Simulation summary

Crystal  Case  Theory  Result
unfunctionalized (0001) face of hexagonal La2O3  C atom (bonded to N and 2 C, and to La of the surface) of intact adsorbed aniline, adsorbate coverage of 0.83 per nm²  r²SCAN+rVV10  bond distance R(C–N) 1.38 Å; C-C bond distance 1.41 Å; r(C_ads–La_surf) 3.18 Å; Δz above the uppermost heavy atom of the adsorbate-free surface 2.3 Å
(2×2)-O_fcc/Ir(111) at θ_O = 0.25  C atom (bonded to N and 3 C) of intact adsorbed tBuNH2, adsorbate coverage of 0.98 per nm²  r²SCAN+rVV10  bond distance R(C–N) 1.51 Å; lower end of the C–C bond-length range 1.52 Å; longest C-C bond distance 1.53 Å; Δz above the uppermost heavy atom of the adsorbate-free surface 2.3 Å